Compound & Symmetry & Functional & Specific heat capacity at room temperature [J g⁻¹ K⁻¹] \\
\hline
InGa3N4 & Cm & DFT-r2SCAN & 0.385 \\
alpha-Mg2GeO4 & - & DFT-r2SCAN & 0.694 \\